DFT results

compound, space group, theory, result
cubic Ba3Fe2O5Br2, #199, r²SCAN+rVV10, calculated direct band gap 2.24 eV
rhombohedral Y2MgBe4S (yttrium magnesium beryllium sulfide), #166, r²SCAN, shear modulus 71 GPa; Young's modulus 166 GPa
monoclinic K2FeI4 (potassium iron iodide), #11, r²SCAN+rVV10, theoretical density 3.81 g/cc; energy relative to the most stable decomposition products 25 meV per atom; cohesive energy Ec 2.89 eV atom⁻¹
GdScBe2Si2, P-6m2, r²SCAN, theoretical density 4.64 g/cc; energy relative to the most stable decomposition products 5 meV per atom; cohesive energy Ec 4.81 eV atom⁻¹; DOS at the Fermi level 0.31 per eV per atom